{"formula": "orthorhombic FeRu₂", "sg": "Cmcm", "xc": "r2SCAN", "formation energy [eV per atom]": 0.05}
{"formula": "monoclinic O₆TiW₂", "sg": "P2₁/c", "xc": "r2SCAN", "formation energy [eV per atom]": -2.48}
{"formula": "orthorhombic Ni₂Pd₆Te", "sg": "Immm", "xc": "r2SCAN", "formation energy [eV per atom]": -0.05}
{"formula": "Bi", "sg": "I41/amd", "xc": "r²SCAN+rVV10", "formation energy [eV per atom]": 0.07}
{"formula": "hexagonal LaRh", "sg": "P6₃/mmc", "xc": "r2SCAN", "formation energy [eV per atom]": -0.67, "experiment": "LaRh (Cmcm): formation enthalpy -113 kJ/mol, or -0.584 eV/atom (298 K, high temperature calorimetry)"}
{"formula": "tetragonal CaCo₂N₂Y", "sg": "P4̄m2", "xc": "r2SCAN", "formation energy [eV per atom]": -0.84}
{"formula": "monoclinic AgH₂O₄Sb", "sg": "P2₁/c", "xc": "r²SCAN+rVV10", "formation energy [eV per atom]": -1.12}
{"formula": "ZrRuF8", "sg": "P4/mmm", "xc": "r²SCAN+rVV10", "formation energy [eV per atom]": -2.81}